Calculated properties

DFT-LDA gives MgHf4Nb6Sn4C8 [P2/m] (compare: mixture) a calculated band gap in LDA of 0.00 eV.
DFT-LDA predicts that the Ca-Y-Ni compound CaYNi4 [F-43m, #216] (compare: mixture) has a calculated band gap in LDA of 0.00 eV.
DFT-LDA gives PbGe24Si11O72 [P2, #3] (compare: mixture) a calculated band gap in LDA of 2.68 eV.
DFT-LDA gives rock-salt HfN [Fm-3m] (compare: structure) a calculated band gap in LDA of 0.00 eV. Experiment gives it a band gap of 0 eV (a metal, no gap).
DFT-LDA predicts that SrY2Zr6N9 (strontium yttrium zirconium nitride) [C2/m, #12] (compare: mixture) has a calculated band gap in LDA of 0.00 eV.